First-principles data

Compound  Symmetry  System  Theory  Remark  Result
monoclinic Ga₂O₃  -  Ta atom occupying a Ga lattice site, Wyckoff letter i, multiplicity 4, bonded to 6 O, mean bond length 2.00 Å  HSE06 hybrid DFT  a lower state may be missing  zero phonon line (hole capture at charge +1) 3.83 eV; relaxation energy (hole capture at charge +1) 1.03 eV; mean phonon energy (hole capture at charge +1) 74 meV; lower bound on the Huang Rhys factor (hole capture at charge +1) 14.0; classical barrier to nonradiative capture (hole capture at charge +1) 1.90 eV; emission peak if radiative (hole capture at charge +1) 2.80 eV
3R-MoS2  R3m  interstitial B  HSE06 hybrid DFT  a lower state may be missing; a charge may not be stable; this method missed its lab check on levels  zero phonon line (electron capture at charge 0) 0.77 eV; relaxation energy (electron capture at charge 0) 0.05 eV; emission peak if radiative (electron capture at charge 0) 0.72 eV; emission width at 300 K (electron capture at charge 0) 0.11 eV
BN  F-43m  Ta on B's site  r2SCAN with HSE06 band edges  -  zero phonon line (electron capture at charge +2) 3.11 eV; relaxation energy (electron capture at charge +2) 0.49 eV; mean phonon energy (electron capture at charge +2) 131 meV; lower bound on the Huang Rhys factor (electron capture at charge +2) 3.7; classical barrier to nonradiative capture (electron capture at charge +2) 3.52 eV; emission width at 300 K (electron capture at charge +2) 0.60 eV
α-GeSe  Pnma  Ti on Ge's site  HSE06 hybrid DFT  this method missed its lab check on levels  zero phonon line (electron capture at charge +1) 0.80 eV
α-quartz SiO₂  -  Fe atom occupying a Si lattice site  r2SCAN with HSE06 band edges  this method missed its lab check on levels  zero phonon line (electron capture at charge 0) 4.88 eV; relaxation energy (electron capture at charge 0) 1.22 eV; mean phonon energy (electron capture at charge 0) 103 meV; lower bound on the Huang Rhys factor (electron capture at charge 0) 11.8; classical barrier to nonradiative capture (electron capture at charge 0) 2.75 eV; emission width at 300 K (electron capture at charge 0) 0.85 eV
tetragonal ZrO₂  -  K atom occupying a Zr lattice site  r2SCAN with HSE06 band edges  -  zero phonon line (electron capture at charge -1) 3.52 eV; relaxation energy (electron capture at charge -1) 3.28 eV; mean phonon energy (electron capture at charge -1) 65 meV; lower bound on the Huang Rhys factor (electron capture at charge -1) 50.3; classical barrier to nonradiative capture (electron capture at charge -1) 0.00 eV
2H-WSe₂  -  interstitial H atom  HSE06 hybrid DFT  not checked against measurements  zero phonon line (hole capture at charge 0) 1.12 eV; relaxation energy (hole capture at charge 0) 0.41 eV; mean phonon energy (hole capture at charge 0) 35 meV; lower bound on the Huang Rhys factor (hole capture at charge 0) 11.7; classical barrier to nonradiative capture (hole capture at charge 0) 0.31 eV; emission peak if radiative (hole capture at charge 0) 0.71 eV
tetragonal MgF₂  -  Ta atom occupying a Mg lattice site  DD-RSH-CAM  -  zero phonon line (electron capture at charge +3) 8.07 eV; relaxation energy (electron capture at charge +3) 2.31 eV; mean phonon energy (electron capture at charge +3) 62 meV; classical barrier to nonradiative capture (electron capture at charge +3) 3.60 eV; emission peak if radiative (electron capture at charge +3) 5.77 eV; emission width at 300 K (electron capture at charge +3) 0.98 eV
Al7 In1 N8  #8  Nb atom occupying an In lattice site, ordered alloy  r2SCAN with HSE06 band edges  -  zero phonon line (hole capture at charge +1) 2.94 eV; relaxation energy (hole capture at charge +1) 0.73 eV; mean phonon energy (hole capture at charge +1) 89 meV; lower bound on the Huang Rhys factor (hole capture at charge +1) 8.3; classical barrier to nonradiative capture (hole capture at charge +1) 1.66 eV; emission width at 300 K (hole capture at charge +1) 0.62 eV
ferroelectric LiTaO₃  -  W atom occupying a Ta lattice site  r2SCAN with HSE06 band edges  -  zero phonon line (hole capture at charge 0) 4.20 eV; relaxation energy (hole capture at charge 0) 1.00 eV; mean phonon energy (hole capture at charge 0) 90 meV; lower bound on the Huang Rhys factor (hole capture at charge 0) 11.1; classical barrier to nonradiative capture (hole capture at charge 0) 2.55 eV; emission width at 300 K (hole capture at charge 0) 0.73 eV
hexagonal CdSe  -  Ta atom occupying a Cd lattice site  r2SCAN+rVV10 with HSE06 band edges  an unsure finite-size correction  zero phonon line (electron capture at charge +3) 0.92 eV; relaxation energy (electron capture at charge +3) 0.24 eV; mean phonon energy (electron capture at charge +3) 22 meV; lower bound on the Huang Rhys factor (electron capture at charge +3) 11.0; classical barrier to nonradiative capture (electron capture at charge +3) 0.47 eV; emission width at 300 K (electron capture at charge +3) 0.27 eV
HfZrO4  P-1  interstitial C, an ordered alloy  r2SCAN with HSE06 band edges  a lower state may be missing; a charge may not be stable  zero phonon line (hole capture at charge +1) 3.35 eV; relaxation energy (hole capture at charge +1) 1.50 eV; mean phonon energy (hole capture at charge +1) 76 meV; lower bound on the Huang Rhys factor (hole capture at charge +1) 19.8; classical barrier to nonradiative capture (hole capture at charge +1) 0.57 eV; emission width at 300 K (hole capture at charge +1) 0.84 eV
N2 O1 Si2  #36  Ag atom occupying a Si lattice site  HSE06 hybrid DFT  -  zero phonon line (electron capture at charge -1) 3.87 eV; relaxation energy (electron capture at charge -1) 0.67 eV; mean phonon energy (electron capture at charge -1) 106 meV; lower bound on the Huang Rhys factor (electron capture at charge -1) 6.3; classical barrier to nonradiative capture (electron capture at charge -1) 3.84 eV; emission peak if radiative (electron capture at charge -1) 3.21 eV
zinc-blende GeSi  -  Gd atom occupying a Ge lattice site  r2SCAN with HSE06 band edges  not converged with the cell's size; a charge may not be stable; this method missed its lab check on levels  zero phonon line (electron capture at charge 0) 0.71 eV; relaxation energy (electron capture at charge 0) 0.19 eV; mean phonon energy (electron capture at charge 0) 22 meV; lower bound on the Huang Rhys factor (electron capture at charge 0) 8.8; classical barrier to nonradiative capture (electron capture at charge 0) 0.34 eV; emission width at 300 K (electron capture at charge 0) 0.24 eV
alpha-Si₃N₄  -  B atom occupying a N lattice site, Wyckoff 2a site, 3-fold coordinated by Si, mean neighbour distance 1.73 Å  r2SCAN with HSE06 band edges  -  zero phonon line (hole capture at charge -1) 3.92 eV; relaxation energy (hole capture at charge -1) 1.15 eV; mean phonon energy (hole capture at charge -1) 67 meV; lower bound on the Huang Rhys factor (hole capture at charge -1) 17.3; classical barrier to nonradiative capture (hole capture at charge -1) 1.67 eV; emission width at 300 K (hole capture at charge -1) 0.70 eV
orthorhombic Ta₃N₅  -  interstitial Cr atom  HSE06 hybrid DFT  a lower state may be missing; this method missed its lab check on levels  zero phonon line (electron capture at charge +3) 1.41 eV; relaxation energy (electron capture at charge +3) 0.95 eV; mean phonon energy (electron capture at charge +3) 52 meV; lower bound on the Huang Rhys factor (electron capture at charge +3) 18.2; classical barrier to nonradiative capture (electron capture at charge +3) 0.06 eV